Simulation summary

metal-ferroelectric-metal stack of (001)-oriented Pca2_1 Hf0.5Zr0.5O2 and Si-terminated CoSi2(001) at zero bias, 8 cation planes thick, ordered alloy, fluorite-type CoSi2 strained to fit the film, abrupt single-domain model, polarization counted from cubic fluorite, with 1 O removed for each outermost cation at its top interface, polarized toward the top interface by RPBE on r2SCAN+rVV10 geometries (remark: the same calculation in HSE06 missed its lab check; the electrode is strained by up to 5.1%) → electron SBH at the interface on the tail side of the polarization vector 1.17 eV, φBn at the interface where P points from the film into the electrode 0.38 eV, hole Schottky barrier height with polarization pointing away from the interface 2.94 eV, Φp (P pointing toward the interface) 3.73 eV
amorphous Si3N4 surface with 4.3 NH2 nm⁻² and 4.3 NH nm⁻², RuO4 adsorbed on a full inhibitor layer of HCOOH (bound by HCOOH + NH2* → CHO2* + NH3; 4.3 per nm²), less one molecule per cell,, 1.16 nm² cell by r2SCAN+rVV10 (remark: not checked against measurements; one patch of a glass that a learned potential made; the slab has a lower form) → adsorption energy for molecular (undissociated) adsorption, negative if favorable -0.67 eV
amorphous InGaZnO_x (In/Ga/Zn molar ratio 1/3/2), Zn atom (with a share of the trapped electrons; neighbours O at 1.92, 2.04 and 2.10 Å; nearest metal In at 2.52 Å; 4.68 Å from the defect) at an O vacancy holding one H (charge -1; as H on metal; the missing O was bonded to 1 In, 1 Ga and 2 Zn; nearest metals Ga at 1.5 Å, Zn at 1.9 Å, Zn at 2.6 Å, In at 2.7 Å and Ga at 3.6 Å) by DFT-r2SCAN (remark: not checked against measurements; a learned potential made the glass; it may ionize in a larger cell; metals trap two of the electrons, and in HSE06 such forms are almost never as stable as charge +1; without the cell's charged background, about 0.2 eV higher per unit of positive charge; with the core hole its sign may differ) → ΔEB(Zn 1s, initial state) with respect to the pristine-film Zn average 0.49 eV, ΔEB(Zn 1s, initial state) with respect to the same site in the defect-free cell 0.01 eV
AlH2Br* -> AlHBr* + H* on γ-TiAl(110) with Al termination by RPBE//rev-vdW-DF2 (remark: a bond is so stretched that an adsorbate may be little more than its pieces) → ETS − EIS, with the adsorbed reactant as initial state 0.14 eV
Hf0.5Zr0.5O2:Ba (Pca2₁, 6.25% cation-site substitution, 3.12% of O sites vacant for charge balance), (001) film at -2% biaxial strain, one quasi-random Hf15Zr15Ba2O62 cell by DFT-PBEsol (remark: not checked against measurements) → average low-frequency dielectric constant at constant strain 23.2, film k value (static, out-of-plane, fixed strain) 26.3, mean optical dielectric constant 5.29, clamped static relative permittivity along a (long axis) 20.6, clamped static relative permittivity along b 22.8, κ along the polar axis c (static, fixed strain) 26.3
indium(III) phosphide (InP), Pt substitutional on In (PtIn) by r2SCAN+rVV10 with HSE06 band edges → ZPL for capture of a valence-band hole (initial charge state -1) 0.87 eV, Franck-Condon shift dFC for capture of a hole by a center of charge -1 0.16 eV, ⟨ħω⟩ (h⁺ capture, initial q = -1) 21 meV, lower bound on the Huang–Rhys factor S for hole capture in charge state -1 7.4, ΔEb (classical, nonradiative hole capture, q = -1) 0.82 eV, emission linewidth at 300 K for hole capture by the -1 charge state 0.22 eV
borophosphosilicate glass with three B and two P to 14 Si (modelled as Si28B6P4O75), one HCl molecule, at one cell's lowest site, centred 3.07 Å from the nearest atom of the undisturbed glass, closest contact H to O 1.88 Å by r2SCAN+rVV10 (remark: not checked against measurements; the glass is a bond-switching model; for the intact gas, which may also react with the glass) → incorporation energy E_inc (free-gas reference, negative means bound) -0.46 eV, zero-point energy (ZPE) contribution to the energy of solution 0.06 eV
vacuum-separated Hf0.5Zr0.5O2 (101) slab containing 8 cation planes and constructed from the non-centrosymmetric orthorhombic structure (space group Pca2_1), polar axis c, Hf and Zr in alternate planes, bare by r2SCAN+rVV10 (remark: not checked against measurements) → mean cation–O bond length for 2-coordinate O on the negatively polarized surface 1.99 angstrom, mean Bader charge qB of oxygen with 2 cation neighbours at the negatively polarised face -1.24 e, mean cation–O bond length for 3-coordinate O on the negatively polarized surface 2.14 angstrom, mean Bader charge qB of oxygen with 3 cation neighbours at the negatively polarised face -1.31 e
dissociation step N2H4(ad) → 2 NH2(ad) on Ru(0001) initially covered with 1.9 × 10¹⁴ acac per cm², 1.59 nm² cell, acac: acetylacetonate by harmonic transition-state theory on r2SCAN+rVV10//rev-vdW-DF2 (remark: the same calculation in rev-vdW-DF2 missed its lab check on clean surfaces' barriers) → log10 of the forward rate coefficient in s⁻¹ at 200 °C 6.3, log10 of the forward rate coefficient in s⁻¹ at 300 °C 7.6, log10 of the forward rate coefficient in s⁻¹ at 400 °C 8.5, lg(k_rev/s⁻¹) at 300 °C, site-normalised, unit coverages -3.4
Cl-terminated Si(001)-(2×1), reaction Si2H6(g) + Cl* → SiH3* + SiH3Cl(g) (exchange with a surface group; the two bonds swap partners) at a surface Ge atom next to Si, 2.36 nm² cell by HSE06-D3(BJ)//r2SCAN+rVV10 (remark: not checked against measurements; includes a rearrangement after desorption) → overall energy barrier including desorption (largest rise from any state to a later one) 2.12 eV
amorphous Ga2O3, Ga atom (bonded to 5 O; 2.52 Å from the defect) at an O vacancy holding two H (charge +2; as one H on metal and a hydroxyl; the missing O was bonded to 3 Ga; nearest metals Ga at 1.8 Å, Ga at 1.9 Å, Ga at 2.2 Å, Ga at 2.8 Å and Ga at 2.9 Å) by LAK on r2SCAN geometries (remark: such values missed their lab check; a learned potential made the glass) → ⁷¹Ga C_Q 10.5 MHz
the gas-phase reaction SnH3Me → SnH2 + CH4 by ωB97M(2)//PBE0-D3(BJ) (remark: not checked against measurements) → HTS − H_reactants at 298 K, single step 239.7 kJ/mol
BH3(ads) → BH2(ads) + H(ads) on Ir(111) at a F precoverage of 7.8 nm⁻², 1.03 nm² cell by optB88-vdW//rev-vdW-DF2 (remark: the same calculation in rev-vdW-DF2 missed its lab check on clean surfaces' barriers; no saddle was found on the path; the clean surface's value is doubtful) → peak energy shift ΔE_peak vs. the clean surface (proposed path, gas-referenced energies) 0.18 eV
P in place of one W atom in the top plane of the W(110) surface by rev-vdW-DF2 → height of the phosphorus atom over the uppermost atoms of the pristine surface 0.03 angstrom, shift of P from its lattice site 0.03 angstrom, shortest P–W distance 2.70 angstrom, Bader charge of the phosphorus atom -0.83 e, greatest distance moved by a host atom 0.05 angstrom
Al(CH3CH(CH2)CH3)3Br* → Al(CH3CH(CH2)CH3)3* + Br* on the Al-terminated Al3Ti(110) surface by harmonic transition-state theory on rev-vdW-DF2 (remark: this method missed its lab check on barriers) → log10 of the forward rate coefficient in s⁻¹ at 200 °C 8.0, log10 of the forward rate coefficient in s⁻¹ at 300 °C 8.9, log10 of the forward rate coefficient in s⁻¹ at 400 °C 9.6, lg(k_rev/s⁻¹) at 300 °C, site-normalised, unit coverages 9.3
copper (Cu) (Fm-3m, No. 225), molybdenum as a solute on the (111) face, unreconstructed, with the A step (close-packed, with a square microfacet), on the vicinal (557) surface with terraces 12.4 Å wide, one Mo per 7.6 Å of step, with Mo in place of a step-edge Cu atom by RPBE on rescaled PBEsol geometries (remark: relaxed with another moment than this method's) → local magnetic moment on Mo 2.7 μ_B
Mo substituting for Ti at the (011) twin boundary in C54 TiSi2, substituting on the most compressed Ti site, one solute atom per 1.13 nm², with a the shortest axis and c the longest by DFT-r2SCAN (remark: not checked against measurements) → impurity segregation energy with respect to a substitutional lattice site in bulk TiSi2 (negative if bound) 0.06 eV
disilicon dinitride oxide (Si2N2O) (Cmc21, No. 36), O–vacancy defect pair (ON–VN), charge +1, spin 1/2, about C1 symmetry, nucleus: Si with 1 O at 1.61 Å and 2 N at 1.70 to 1.72 Å, with the most spin by DFT-HSE06 (remark: this charge is never the stable one; the isotropic part lacks core polarization) → ²⁹Si principal hyperfine coupling constant (smallest in magnitude) -332 MHz, ²⁹Si hyperfine parameter A2 (principal values ordered by magnitude) -334 MHz, ²⁹Si principal hyperfine coupling constant of largest magnitude -433 MHz
O interstitial in amorphous In-Ga-O (In:Ga = 1:1), Fermi level at the conduction band minimum, against ½O2 by DFT-r2SCAN (remark: a learned potential made the glass; not checked against measurements, and a related check on crystals missed) → standard deviation of the formation energy over sites, charge state 0 0.17 eV, standard deviation of the formation energy over sites, charge state -2 0.37 eV
Au segregant at the N-terminated Cu(111)/TiN(111) coincidence interface, one solute atom per 0.66 nm², matched at 4:3 surface cells, rotated by 30°, TiN strained by -2.4% and -2.4% by DFT-r2SCAN (remark: this method missed its lab check; an idealized interface, with no sites tried inside the TiN) → free-surface minus interface segregation energy per solute atom (Rice-Wang, negative = embrittling), with the solute on the Cu fracture surface -0.64 eV, ΔW_sep (solute on the Cu fracture surface) -0.15 J m-2
(benzene)(1,3-cyclohexadiene)ruthenium adsorbed on α-cristobalite SiO2(101) with 2.4 OSiMe3 and 2.4 OH per nm², coverage 0.61 per nm², intact by rev-vdW-DF2//r2SCAN+rVV10 (remark: not checked against measurements; one of several forms of this termination) → adsorption energy (negative if bound) -0.48 eV
gas-phase reaction AsH2(SH) → AsH + H2S by PBE0-D3(BJ) (remark: not checked against measurements; the products need a change of spin) → HTS − H_reactants at 298 K, single step 194.8 kJ/mol, entropy of activation at 298 K and 1 bar (one step) 6 J/(mol K)
gaseous CH3CHOH by ωB97M-V//ωB97X-D3(BJ) → GS spin multiplicity 2
antipolar Pbca-Hf0.5Zr0.5O2 with 6.25% of the host cations replaced by lanthanum and 1.56% of the oxygen sites left vacant to compensate, clamped to the polar phase's (111) plane at +1% biaxial strain, in its own lowest orientation, one quasi-random Hf15Zr15La2O63 cell by r2SCAN+rVV10 → V per cation 34.30 Å3, average in-plane stress (positive = tensile, negative = compressive) 3.5 GPa